Calculated properties

Crystal; Symmetry; Method; Remark; Magnetization M [μB/atom]
CuMn7O12; P1, no. 1; r2SCAN; -; 0.20
Ca2Pd3Be; R-3m; r2SCAN; -; 0.00
CsLi2BS3; Pmmn; r2SCAN; -; 0.00
CaMn6Ga4Sn2; Amm2, no. 38; r2SCAN; -; 0.00
Na5BiO5; C2/m, no. 12; r2SCAN; -; 0.00
Ca3UN4; I4/mmm, no. 139; PBE; -; 0.00
scheelite-type potassium perruthenate; -; PBE; -; 0.17
RbCr2Cl5; P4/mmm; PBE; -; 0.00
ordered Pd3Cd0.5Zn0.5; P4/mmm, no. 123; r2SCAN; -; 0.00
Hf2FeCoSb2; P-4m2; PBE; -; 0.17
NbVF6; R-3, no. 148; r2SCAN+U; -; 0.38
Si2B11O10S7; P-3; r2SCAN; -; 0.00
ZrNb3; P4/nmm, no. 129; r2SCAN; -; 0.00
Co3TeO6 (tricobalt tellurate); R3, no. 146; r2SCAN+U; the magnetic order is undecided; 0.00
MgAlPSe; Pmn21, no. 31; r2SCANh; -; 0.00
KNiCl3 (potassium nickel trichloride); Pm-3m, no. 221; r2SCAN+U; -; 0.00
BeB2O4; I-42d, no. 122; r2SCAN; -; 0.00
CsPdAuCl6; F-43m, no. 216; r2SCAN+rVV10; -; 0.00
NaRuCl6; R-3m, no. 166; r2SCAN+rVV10; -; 0.00
K4CuF5; R-3m, no. 166; r2SCAN+rVV10; -; 0.00
BaMn2PuO6; P4/mmm, no. 123; r2SCAN+U; -; 1.20
TiCl3 (titanium(III) chloride); C2/m, no. 12; r2SCAN+U+rVV10; the magnetic order is undecided; 0.25
hexagonal GOS; -; r2SCAN+rVV10; -; 0.00
Sm(OH)S·H2O; Pm, no. 6; vdW-DF-cx; 4f moments left out; 0.00